{"compound": "NiZr6Br15", "space_group": "Im-3m", "method": "r²SCAN+rVV10", "mean Bader basin volume V_Bader of Ni [Å³]": 22.6, "mean Bader basin volume V_Bader of Zr [Å³]": 13.9, "mean Bader basin volume V_Bader of Br [Å³]": 33.5}